Within r²SCAN, CdHfSiO5 in C2/c, monoclinic is found to have an energy above hull of 37 meV/atom, a cohesive energy of 6.16 eV/atom, a density of 6.53 g/cm³ and a formation energy with spin-orbit coupling of -2.874 eV/atom.